First-principles data

Crystal, Case, Method, Remark, Bader charge of Ta (at the easiest hop's saddle) [e], Bader volume of Ta (at the easiest hop's saddle) [Å³], Magnetic moment of Ta (at the easiest hop's saddle) [μB], Distance from Ta to its nearest atom (at the easiest hop's saddle) [Å]
an extra Ta atom in amorphous Ru70Ta30, "relaxed from the largest voids, mean over sites", r²SCAN, a learned potential made the glass, 1.09, 14.1, 0, 2.49